## TS(Pt(CH3)2(CO) + CH3OH → PtH(CH3O)(CH3)2(CO), gas-phase oxidative addition), S = 0 pathway
ωB97X-D3(BJ) results
O-H distance (breaking bond): 1.71 Å
O-H Mayer bond order (breaking bond): 0.20
Pt-O distance (forming bond): 2.08 Å
Pt-O Mayer bond order (forming bond): 0.52
Pt-H distance (forming bond): 1.54 Å
Pt-H Mayer bond order (forming bond): 0.81

## transition state of the gas-phase oxidative addition Ir(Me-amd)(CO)2 + CH3OH → IrH(Me-amd)(CH3O)(CO)2, singlet path; Me-amd: N,N'-dimethylacetamidinate
ωB97X-D3(BJ) results
O-H distance (breaking bond): 1.37 Å
O-H Mayer bond order (breaking bond): 0.35
Ir-O distance (forming bond): 2.15 Å
Ir-O Mayer bond order (forming bond): 0.43
Ir-H distance (forming bond): 1.65 Å
Ir-H Mayer bond order (forming bond): 0.60